Calculated properties

crystal  space group  method  volume [Å³ per atom]
rhombohedral GaPt5Th  R-3m  r²SCAN  17.8